Computed values

double perovskite strontium copper tungstate
functional: Boltzmann equation in r²SCAN+U
remark: without scattering by spins
ratio of the best direction's lattice thermal conductivity to the worst's at 300 K by the Boltzmann equation in r2SCAN+U: 1.10
lattice thermal conductivity in its worst direction at 300 K by the Boltzmann equation in r2SCAN+U: 2.39 W/(m K)
mean lattice thermal conductivity in r2SCAN+U at 300 K: 2.55 W/(m K)

NiBi2O6 in P42/mnm
functional: Boltzmann equation in r²SCAN+U
remark: without scattering by spins
ratio of the best direction's lattice thermal conductivity to the worst's at 300 K by the Boltzmann equation in r2SCAN+U: 1.05
lattice thermal conductivity in r2SCAN+U at 300 K in the worst direction: 10.69 W/(m K)
mean lattice thermal conductivity at 300 K by the Boltzmann equation in r2SCAN+U: 10.86 W/(m K)

FeAlO3 in R-3
functional: Boltzmann equation in r²SCAN+U
remark: without scattering by spins
ratio of the best direction's lattice thermal conductivity to the worst's at 300 K by the Boltzmann equation in r2SCAN+U: 1.03
lattice thermal conductivity in its worst direction at 300 K by the Boltzmann equation in r2SCAN+U: 16.46 W/(m K)
mean lattice thermal conductivity in r2SCAN+U at 300 K: 16.63 W/(m K)